First-principles data

Hf5GaSn3 (P63/mcm) / DFT-r2SCAN / phonon free energy at 50 K: 24 meV per atom / phonon free energy at 100 K: 18 meV per atom / phonon free energy at 200 K: -5 meV per atom / phonon free energy at 298 K: -40 meV per atom / phonon free energy at 600 K: -192 meV per atom / phonon free energy at 1000 K: -453 meV per atom